LiGa in Fd-3m, neutral vacancy on the gallium sublattice (V_Ga), Li-rich case, periodic cell with 32 atoms by rev-vdW-DF2 (remark: doubtful: it includes the strain energy of another functional's geometry) -> formation energy -0.26 eV